Computed values

MgPd5Al4 (No. 123), (110) slab, t_film = 4.3 Å by r2SCAN+D3(BJ) -> WF 4.57 eV
CdHgZnSe3 (No. 8), (010) slab, t_film = 6.3 Å by GGA-PBEsol -> ionization potential (IP) 5.51 eV
ordered GeSe0.4Te0.6 (No. 8), neutral vacancy on the Ge sublattice (V(Ge)) (site 5 of 5), 30-atom host supercell, chemical potentials taken from the elemental phases by r2SCAN-L (remark: doubtful: it includes the strain energy of another functional's geometry) -> E_form 0.36 eV
ordered In0.5Ga0.5P0.75As0.25 (No. 156), (11-20) slab, t_film = 6.0 Å by GGA-PBEsol -> surface energy per unit area 0.62 J/m^2
ordered In0.75Ga0.25As0.875Sb0.125 (No. 8), Ge substitutional on In (Ge(In)) (site 2 of 6), on 1 of 18 sublattice sites by r²SCAN (remark: doubtful) -> ΔE_sub 1.26 eV
BaY3Ru (No. 194) by r²SCAN -> computed band gap 0.00 eV
SnPtS2Se2 (Cm), sheet, 2 layers by r2SCAN+D3(BJ)-ATM+SOC (remark: doubtful) -> ionization potential (IP) 5.35 eV
SrIr4In6 (No. 121), (001) slab, t_film = 15.0 Å by r²SCAN -> WF 4.18 eV
TiV3 (No. 129), (100) slab, t_film = 7.5 Å by GGA-PBEsol -> WF 3.64 eV
PtAgCu2 (No. 139), (100) slab, t_film = 6.0 Å by EAM (force field) -> surface energy per unit area 1.66 J/m^2
ordered InP0.125As0.875 (No. 38) by HSE -> computed width of the largest electronic gap close to EF 0.482 eV, computed energy gap between occupied and unoccupied states 0.482 eV
ordered Cd0.6Zn0.4Se0.2Te0.1S0.7 (No. 6) by GGA-PBEsol -> E_mix (ref. Cd3Zn2SeTe4 and Cd3Zn2SeS4, both R3m) 26.25 meV per atom
V3Rh2 (No. 139) by PET-MAD-S 1.6 (machine-learned potential) (remark: without LO-TO splitting) -> maximum zone-center phonon frequency (no LO-TO splitting) 319 cm^-1
Ni8Sn2Sb (No. 71), neutral vacancy on the Sn sublattice (V(Sn)), 33-atom host supercell, chemical potentials taken from the elemental phases by DFT-LDA (remark: doubtful: it includes the strain energy of another functional's geometry) -> E_form 3.90 eV
ordered MgAs0.5Sb1.5 (No. 36) by r²SCAN -> a 13.72 Å, cell parameter along the b axis 7.747 Å, unit cell dimension c 7.345 Å, crystallographic density Dx 4.157 g/cm³, mean nearest-neighbor separation 2.692 Å, average bond length from As to its 4 closest atoms 2.659 Å
YbPd3Pt2 (No. 65) by r²SCAN -> crystallographic density Dx 13.79 g/cm³, mean nearest-neighbor separation 2.711 Å, a 5.278 Å, cell parameter along the b axis 9.108 Å, unit cell dimension c 4.421 Å, average bond length from Pt to its 6 closest atoms 2.650 Å
RbMg4Sb3 (R-3m), neutral Sb vacancy (8-fold site), 32-atom cell by HSE (remark: doubtful) -> total spin moment per cell 0.500 μB, max. atomic spin moment ms 0.011 μB
alpha-TeVO4 (P21/c) by HSE -> computed band gap 2.70 eV
ordered PtSe1.5Te0.5 (No. 10), neutral vacancy on the Se sublattice (V(Se)) (site 3 of 3), 24-atom host supercell, chemical potentials taken from the elemental phases by optB86b-vdW (remark: doubtful: it includes the strain energy of another functional's geometry) -> E_form 1.94 eV
HfNb2Mo (No. 216), Zr substitutional on Hf (Zr(Hf)), on 1 of 8 sublattice sites by GGA-PBEsol -> ΔE_sub 0.01 eV
Sr3Al2SnGe (No. 44), (100) slab, t_film = 4.3 Å by v2-sregTM -> density of states within about 0.2 eV of the Fermi energy 0.893 states/eV per atom
PuOF (No. 129) by r²SCAN -> magnetization M 1.67 μB per atom
VCl3 (No. 162) by HSE06+D3 -> magnetization M 0.50 μB per atom
delta-MoN (No. 186), Re substitutional on Mo (Re(Mo)) (site 1 of 2), on 1 of 16 sublattice sites by WC -> density of states within about 0.4 eV of the Fermi energy 0.376 states/eV per atom